First-principles data

α-AlF3(01-12) at its sixfold site, top Al atom (originally bonded to 6 F) carrying 2 I (the surface has 2 F fewer), 1.92 nm² cell
functional: r2SCAN+rVV10
remark: a state may be metastable
atoms-in-molecules (AIM) Bader charge of Al: 2.55 e
Q$_{Bader}$(ligands, total): -1.37 e
outward relaxation of the Al atom: -0.03 Å
shortest bond distance from the Al atom to the surface: 1.78 Å
no. of Al-surface bonds left: 4